Calculated properties

compound, space group, case, theory, remark, result
"aqueous cleavage of the Si-C bond of SiF3-C≡CH (a cluster model of a low-k film, as made or after a plasma) by OH⁻", -, "extra explicit waters: 3, etchant: 1 M, mechanism: associative", PBE0-D3(BJ)/SMD//B3LYP-D4, "this method missed its lab check; in ωB97M-V/SMD it lies below a neighboring minimum, so is no barrier from that side", "G(TS3, 2 H transfers) − ΣG(isolated reactants) at 25 °C -19.4 kJ/mol"
C (carbon), #227, "Mg at a substitutional site, N↑ − N↓ equivalent to 3 μB at q = +1 and 2 μB at q = 0", DFT (r2SCAN), this method missed its lab check, (0/+1) defect level above the top of the valence band 0.88 eV; donor ionization energy (0/+1) 3.48 eV
hafnon (hafnium silicate), -, "Hf-site Y, charge 0, spin 1/2, about C1 symmetry, nucleus: Y with 8 O at 2.21 to 2.39 Å, part of the defect, 4.8 Å from the atom with the most spin", DD-PBE0 on HSE06 geometries, the defect's images may have set the spin's place, spin-up minus spin-down electron count in the atom's Voronoi cell 0.002 electrons
Ga-Zn-O in the amorphous phase (Ga:Zn at. ratio 5:1), -, "O atom (bonded to 3 Ga at 1.85 to 1.94 Å), non-defective cell, melt-quench realization 4", DFT (r2SCAN), such values missed their lab check; a learned potential made the glass, ¹⁷O C_Q 6.72 MHz; EFG tensor asymmetry 0.21
luzonite Ga0.75Al0.25As, #215, "Ga-site In, ordered alloy, at the chemical-potential limit that minimizes the defect formation energy, μ_In = 0 eV and μ_Ga = -0.13 eV referenced to the elements", r2SCAN with HSE06 band edges, not checked against measurements, charge-state 0 formation energy (E_F at the VB maximum) 0.15 eV; formation energy ΔE_f with the Fermi level at the center of the bandgap 0.15 eV
Bi on Ti's site in amorphous Ru50Ti50, -, mean over sites, DFT (r2SCAN), not checked against measurements; a learned potential made the glass; only 1 site gave a value; sites were chosen for an easy hop of the host's atom, impurity–vacancy binding energy with a neighboring V_Ti (positive values mean attraction) 0.48 eV; vacancy exchange barrier with a neighboring Ti vacancy 0.41 eV
Au(111) (clean surface), -, "ordered monolayer of the alcohol C10H5F17O (R-OH → RO* + ½ H2, R = 1H,1H,2H,2H-perfluorodecyl), grafting density 2.29 molecules/nm², 1 per simulation cell", optB88-vdW on rev-vdW-DF2 geometries, this kind of calculation missed its lab check; such changes were mostly too negative; noisy by about 0.05 eV; without the herringbone reconstruction, change in work function after coating (Δφ) 0.41 eV
"Ge:V (Fd-3m, [V] = 3.4×10²⁰ cm⁻³, 0.781% of Ge sites)", -, "neutral dopants in a periodic supercell, undoped r2SCAN lattice parameters, without SOC, CBM taken at L", DFT (r2SCAN), not checked against measurements, "band center of the majority-spin V d impurity band in the conduction band relative to E_VBM 0.990 eV; lower band edge of the majority-channel V d resonance in the conduction band with respect to the VBM 0.74 eV; top of the spin-majority V d-derived band in the CB, measured from the VBM 1.19 eV; percent occupancy of the majority-spin V d resonant level in the conduction band 0.0 %; fraction on V of the V d level in the majority-spin conduction band 42 %"
crystalline BP (F-43m) containing 6.25 Ge_B impurities per hundred B sites (2.7×10²¹ cm⁻³), -, "periodic dopants in the neutral charge state, lattice vectors of the r2SCAN-relaxed undoped host, spin-orbit effects omitted", TASK on r2SCAN geometries, the same calculation in HSE06 missed its lab check, rigid-band conductivity effective mass of the pure host at the same free-electron density 0.418 mₑ; unscreened Drude plasma frequency of the pure host with equivalent rigid-band electron doping 2.97 eV
Hf(NH3)I2 adsorbate on the Hf/N-terminated HfN(100) facet, -, -, rev-vdW-DF2, this method missed its lab check, "formation energy taking Hf(s), HI(g), NH3(g) and H2(g) as the reference states -5.07 eV"
rhombohedral barium titanate, #160, "O-site Se, chemical potentials referenced to the elemental phases", r2SCAN with HSE06 band edges, not checked against measurements, formation energy ΔE_f with the Fermi level at the center of the bandgap 5.72 eV; defect charge state q (E_F at midgap) 0.00 e
subsurface O_i below the stepped Ru(10-15) surface, -, "most favorable subsurface site in the top 2.15 Å for the most weakly adsorbed atom at a coverage of 4.9 O atoms per nm² (5 per supercell), the rest left on the surface", rev-vdW-DF2, -, Δz of O from the topmost clean-surface atoms (positive outward) -0.71 Å; minimum O–Ru interatomic distance 1.98 Å; shortest distance from this oxygen atom to another oxygen atom of the layer 2.67 Å; net charge on oxygen (Bader partitioning) -0.90 e
Ga-Zn-O in the amorphous phase (Ga:Zn at. ratio 1:1), -, "Zn atom (bonded to 4 O; 3.89 Å from the defect) at an O vacancy (charge +2; the missing O was bonded to 2 Ga and 2 Zn; nearest metals Ga at 2.2 Å, Zn at 2.4 Å, Zn at 2.5 Å, Ga at 2.6 Å and Ga at 3.2 Å)", DFT (r2SCAN), "such values missed their lab check; a learned potential made the glass; the sign means little, as η is near 1", nuclear quadrupole coupling constant C_Q of ⁶⁷Zn -21.7 MHz; EFG tensor asymmetry 0.95
bilayer of PtSSe (Se-Pt-S from the bottom) on H-MoTe2 in AbA BaC stacking, -, "sites labeled bottom to top, uppercase for anions and lowercase for cations, strained to the same lattice parameter", rev-vdW-DF2 with spin-orbit coupling, not checked against measurements, E_v(K) vs. top-surface vacuum level -5.902 eV; layer 1 contribution to the VBM (layers counted from the bottom) 98 %; layer 2 contribution to the VBM (layers counted from the bottom) 2 %; conduction band edge at a fraction 0.70 of the path from Γ to K with respect to the vacuum level above the slab -5.166 eV; layer 1 contribution to the CBM (layers counted from the bottom) 16 %; layer 2 contribution to the CBM (layers counted from the bottom) 84 %
a Si vacancy near the interface of Al2O3 on Si(001), -, "1.8 Å into the Si from interface 2, the lower (001) face of Si against Al2O3, at a site bonded to 4 Si", DFT (r2SCAN), one site in one model; one charge is only metastable; a nearby site is lower; a lower state of another sort isn't counted; the defect moves or rebonds away from this site; includes a wider rearrangement of the stack; the carrier is trapped on other atoms nearby; the same calculation in HSE06 missed its lab check, "E(0/-1) − E_V, with E_V of Si 0.83 eV"
the gas-phase abstraction Ni(tmeda)Cl2 + NH2 → Ni(CH3N(CH2)CH2CH2N(CH3)CH3)Cl2 + NH3, -, tmeda: tetramethylethylenediamine, ωB97X-D3(BJ) (ωB97X-V for some structures), spin-contaminated, entropy of the doublet transition state relative to the separated reactants at 298 K and 1 bar -171.7 J/(mol K); ZPE(TS) − ΣZPE(isolated reactants) for the doublet path 1.5 kJ/mol
"amorphous Si40O70 (SiOₓ, x = 1.75)", -, "reaction Si-Si + HBr → Si-Br + H-Si of one molecule with one Si-Si bond, one scissile bond of 2.32 Å chosen for a low-energy transition state, 3 O and 1 Si around the attacked Si, 3 O and 1 Si around the leaving Si at 104°, 114° and 115° to the scissile bond", r2SCAN+rVV10, the glass is a bond-switching model, ZPVE contribution to the reactant-complex energy (w.r.t. the infinitely separated molecule and glass) 0.04 eV
AlN (aluminum nitride), -, "Al-site Zn paired with Al-site Zn, charge +1, spin 3/2, about Cs symmetry, nucleus: Al with 4 N at 1.87 to 1.91 Å, 1.91 Å from the atom with the most spin, mean of 2 alike, the higher in isotropic coupling's size of 2 such", DD-PBE0 on HSE06 geometries, -, e²qQ/h of ²⁷Al 5.41 MHz; spin-up minus spin-down electron count in the atom's Voronoi cell -0.003 electrons
PtAl2, Fm-3m, "fluorite-type structure, in compression along [110], other stresses relaxed", DFT-PBEsol, -, true stress in compression at 0.8% strain 0.93 GPa; true stress in compression at 2% strain 2.05 GPa; true stress in compression at 4% strain 3.10 GPa; true stress in compression at 5% strain 3.38 GPa
I loss from SiH2I2* to give SiH2I* and I* on the Si-terminated (111) facet of C54-type TiSi2 already carrying 8.8 Si adatoms per nm², -, periodic surface cell of 1.36 square nanometres, RPBE//rev-vdW-DF2, not checked against measurements, energy of reaction with all species adsorbed separately -0.68 eV
amorphous phase of Na2Si2O5, -, "reaction Na-O + H2 → Na-H + H-O of one molecule with one Na-O bond, at one 2.41 Å bond picked for a low transition state, with the attacked Na bonded to 4 O, and the leaving O to 1 Si and 4 Na at angles of 76°, 89°, 112° and 137° to the bond", rev-vdW-DF2 on r2SCAN+rVV10 geometries, "barely checked against measurements; a learned potential made the glass; other bonds change too; probably about 0.2 eV too low, to judge by coupled cluster on molecules; the search is unsure in glasses with a metal; includes the molecule's move from another atom, where it may react more easily", ΔE‡ relative to the molecule's lowest minimum beside the bond 1.32 eV
YF3(010), -, "reaction Y* + F* + HBr(g) → YBr* + HF(g) at a top Y atom (originally bonded to 8 F), 1.66 nm² cell", RPBE//r2SCAN+rVV10, not checked against measurements, ligand uptake energy (negative = exothermic) 0.33 eV
the reaction Ni(CH2CHCH2)(Cp)* → Ni(Cp)* + CH2CHCH2* on Ni-terminated δ-Ni2Si(100) (axes b < a < c) precovered with 22.9 Ni per nm², -, 1.05 nm² cell, r2SCAN+rVV10//rev-vdW-DF2, "the same calculation in rev-vdW-DF2 missed its lab check on clean surfaces' barriers; may include the slab's own magnetism; an adsorbate's ring lies on the surface, and has nearly left its metal; an adsorbed state may be short-lived; the barrier may be too high, as the path starts above the reactants' lowest state; the program warned about an electronic state; no saddle was found on the path", ΔE_max of the proposed path vs. adsorbed reactant 0.35 eV
antiferrodistortive strontium titanate, -, "Ti-site Ag, charge -3, atom: Sr with 12 O at 2.55 to 3.04 Å, 3.3 Å from the defect", DFT (r2SCAN), -, Sr Bader charge q (ground state) 1.61 e; change in Sr Bader charge relative to the perfect crystal -0.02 e